First-principles data

Calculations on the LaRh2P2 (1 0 0) surface [P4/nmm] (8.3-Å-thick slab) with HISS (remark: doubtful: it includes the strain energy of another functional's geometry) yield a surface energy γ of 1.12 J m-2. Calculations on the Hf2Te (1 0 0) surface [C2/m] (15.1-Å-thick slab) with r2SCAN yield a surface energy γ of 0.87 J m-2. Calculations on the (110) surface of CaGaI3 [C2/m] (6.5 Å film) with LDA (remark: doubtful: it includes the strain energy of another functional's geometry) yield a surface energy γ of 0.23 J m-2. Calculations on the (001) surface of Fe3Co2Pt4 [C2/m] (15.0 Å film) with r2SCAN (remark: doubtful: it includes the strain energy of another functional's geometry) yield a surface energy γ of 2.12 J m-2. With r2SCAN, we obtain for the (100) surface of Rh3Ga [I4/mmm] (5.7 Å film) a surface energy γ of 2.22 J m-2. Calculations on the (11-20) surface of InAlPSb [P3m1] (6.3 Å film) with PBEsol+D3(BJ) (remark: doubtful: it includes the strain energy of another functional's geometry) yield a surface energy γ of 0.77 J m-2. Calculations on the (110) surface of Zr3Ti2N5 [I4/mmm] (8.9 Å film) with HSE06 (remark: doubtful: it includes the strain energy of another functional's geometry) yield a surface energy γ of 1.39 J m-2. Calculations on the MgBe2S3 (0 1 0) surface [Cc] (10.9-Å-thick slab) with HSE06 yield a surface energy γ of 0.59 J m-2. Calculations on the BaReF6 (11-20) surface [R-3m] (3.7-Å-thick slab) with r2SCAN+rVV10 yield a surface energy γ of 0.40 J m-2. Calculations on the YbZn2As2 (11-20) surface [P-3m1] (4.1-Å-thick slab) with PET-OMat-S (machine-learned potential) yield a surface energy γ of 0.63 J m-2. Calculations on the (10-10) surface of V3Mo3Si2 [R32] (5.8 Å film) with r2SCAN yield a surface energy γ of 2.95 J m-2. Calculations on the MgPb6S7 (0 0 1) surface [C2/m] (9.1-Å-thick slab) with r2SCAN yield a surface energy γ of 0.24 J m-2. With PBEsol, we obtain for the (100) surface of Ti3Ta [Imm2] (7.0 Å film) a surface energy γ of 2.26 J m-2. With PBEsol, we obtain for the Cs2VF4 (1 0 0) surface [I4/mmm] (6.3-Å-thick slab) (remark: not the ground state) a surface energy γ of 0.39 J m-2. With SOGGA, we obtain for the FeCoNi4 (1 1 0) surface [Pmm2] (6.0-Å-thick slab) (remark: doubtful: it includes the strain energy of another functional's geometry) a surface energy γ of 2.51 J m-2. Calculations on the Hf2AlC MAX phase (10-10) surface [P63/mmc] (11.2-Å-thick slab) with vdW-DF3-opt2 (remark: doubtful: it includes the strain energy of another functional's geometry) yield a surface energy γ of 2.67 J m-2. With r2SCAN+SOC, we obtain for the YF3 (0001) surface [P-3c1] (3.5-Å-thick slab) a surface energy γ of 0.59 J m-2. Calculations on the Tl2WCl4Br2 (1 1 0) surface [C2/m] (11.4-Å-thick slab) with PET-OMat-S (machine-learned potential) yield a surface energy γ of 0.02 J m-2. Calculations on the (100) surface of SrCa2Pd2 [P4/mbm] (7.9 Å film) with r2SCAN+SOC yield a surface energy γ of 0.55 J m-2. With HISS, we obtain for the (100) surface of Au6In2Sn [C2/m] (4.3 Å film) (remark: doubtful: it includes the strain energy of another functional's geometry) a surface energy γ of 0.73 J m-2. With HSE06, we obtain for the YSc2Te4 (0 0 1) surface [C2/m] (19.2-Å-thick slab) (remark: doubtful: it includes the strain energy of another functional's geometry) a surface energy γ of 0.90 J m-2. With r2SCAN, we obtain for the (001) surface of Ta2WC3 [I4/mmm] (13.2 Å film) a surface energy γ of 1.35 J m-2. Calculations on the RhPt2 (0 0 1) surface [I41/amd] (17.4-Å-thick slab) with WC (remark: doubtful: it includes the strain energy of another functional's geometry) yield a surface energy γ of 2.55 J m-2. With r2SCAN, we obtain for the Fr2HgF2Cl2 (0 0 1) surface [I4/mmm] (8.0-Å-thick slab) a surface energy γ of 0.05 J m-2.